Computed values

Ni3W4 (P6/mmm) | BEEF-vdW | density of states within about 0.2 eV of the Fermi energy 1.218 states/eV per atom
GaHfSb2Zr5 (Amm2), -1% isotropic strain within the (001) plane | DFT (r2SCAN) | density of states within about 0.2 eV of the Fermi energy 0.327 states/eV per atom | elastic strain energy 2.907 meV per atom | mean in-plane stress (negative in compression) -2.170 GPa
Al6CuPtRh (P4mm) | BLYP | density of states within about 0.2 eV of the Fermi energy 0.424 states/eV per atom
Ga2Mo3Ru3 (R3m) | r2SCAN+SOC (remark: doubtful: the average over energy may be far from the value at the Fermi level itself, and can even change the other way) | density of states within about 0.2 eV of the Fermi energy 0.338 states/eV per atom
AlFeGaTa6 (P-6), +1% strain along [0001], no Poisson relaxation | DFT (r2SCAN) | density of states within about 0.2 eV of the Fermi energy 0.544 states/eV per atom | elastic strain energy 1.321 meV per atom | uniaxial stress (tension positive) 2.638 GPa
Mg2Sc2Ti (I4/mmm) | DFT (r2SCAN) | density of states within about 0.2 eV of the Fermi energy 0.711 states/eV per atom
Be2Hf (P6/mmm) | LAK | density of states within about 0.2 eV of the Fermi energy 0.464 states/eV per atom | mean carrier speed at the Fermi energy 6.025 10⁵ m/s
B3CCo2Gd2 (P1), under 1.5 GPa pressure | DFT (r2SCAN) | density of states within about 0.2 eV of the Fermi energy 0.424 states/eV per atom | spin polarisation of the electronic states near the Fermi level 18.07 % | largest local spin magnetic moment μ_spin 7.026 Bohr magnetons
FeCo2Ni2 (R3m) | mBEEF | density of states within about 0.2 eV of the Fermi energy 1.010 states/eV per atom | spin polarisation of the electronic states near the Fermi level -73.84 % | largest local spin magnetic moment μ_spin 2.743 Bohr magnetons
AsCuZr3 (Cmcm) | DFT (LDA) | density of states within about 0.2 eV of the Fermi energy 0.851 states/eV per atom
CCa6Mg2N (P4/mmm), under 1 GPa pressure | optPBE-vdW | density of states within about 0.2 eV of the Fermi energy 0.922 states/eV per atom
Mo2Si2V (P4/mbm), +1.2% isotropic strain within the (001) plane | DFT (r2SCAN) | density of states within about 0.2 eV of the Fermi energy 0.750 states/eV per atom | elastic strain energy 3.959 meV per atom | mean in-plane stress (negative in compression) 3.922 GPa